Within r2SCAN+rVV10, the etch step *MoF3 + *F → MoF4(g) (the Mo is an adatom, and takes F from the terrace) on Mo(110) at a terrace loading of 3.6 F/nm² (periodic surface cell, 1.12 nm² in area) (remark: not checked against measurements; a structure isn't fully relaxed) is found to have a forward activation energy of 0.45 eV and an E_TS − E_products(ads) of 0.26 eV.
Within optB88-vdW//r2SCAN+rVV10, the reaction [C4H10O3P]* + Mo(cht)(CO)3 → [C4H10O3P]Mo(cht)(CO)2* + CO (Mo(cht)(CO)3 = tricarbonyl(cycloheptatriene)molybdenum) at a full inhibitor layer of butylphosphonic acid (bound by BuPO3H2 + OH* → PC4H10O3* + H2O; 5.4 per nm²), less one molecule per cell, on amorphous Al₂O₃ surface with an OH density of 7.2 nm⁻² (1.11 nm² of surface per supercell) (remark: not checked against measurements; one patch of a glass that a learned potential made; the reference layer relaxed to a lower form; the separated products may be too high; the slab has a lower form) is found to have a net reaction energy with reactants and products at infinite separation of 1.70 eV.